α-cristobalite SiO₂(101) surface with 4.9 single silanol groups per nm², band of the O-H stretch of weakly hydrogen-bonded OH bonded to Si (one mode per cell) at the reacting site before the step O-HfCl3* + iPrOH → O-HfCl2(OiPr)* + HCl (earlier: HfCl4 binds at O-H and loses Cl as HCl), 1.6 nm² cell / r2SCAN+rVV10 (remark: such values missed their lab check in r2SCAN+rVV10) / ω_harm: 3783 cm⁻¹ / ν̃_harm with H replaced by ²H: 2756 cm⁻¹